[PBEsol] SrCa2Ir in Cmcm, (001) surface, 9.2 Å film: mean density of states in a window of roughly ±0.2 eV centred on EF = 0.447 states/eV per atom
[mTASK] (100) dizirconium silicide surface in I4/mmm, #139, 9.7 Å film: mean density of states in a window of roughly ±0.2 eV centred on EF = 0.815 states/eV per atom
[r2SCAN] La2PdAl6, (10-10) film, about 10 Å thick (on the ordered crystal's own axes): mean density of states in a window of roughly ±0.2 eV centred on EF = 0.443 states/eV per atom
[HSE06] (10-10) Mg3Ir2CuIn3 surface in P-62m, #189, 19.8 Å film (remark: doubtful): mean density of states in a window of roughly ±0.2 eV centred on EF = 0.351 states/eV per atom
[HSEsol] (110) La8Zn surface in I4/mmm, #139, 7.5 Å film: mean density of states in a window of roughly ±0.2 eV centred on EF = 1.002 states/eV per atom
[PBEsol] (110) Y3AuZn2 surface in P4/mmm, #123, 7.5 Å film: mean density of states in a window of roughly ±0.2 eV centred on EF = 0.987 states/eV per atom
[HSE12] Ti2CuAl4 in R3m, (11-20) surface, 7.0 Å film: mean density of states in a window of roughly ±0.2 eV centred on EF = 0.413 states/eV per atom
[rev-vdW-DF2] WSeTe in C2/m, #12, sheet, 1 layer: mean density of states in a window of roughly ±0.2 eV centred on EF = 0.273 states/eV per atom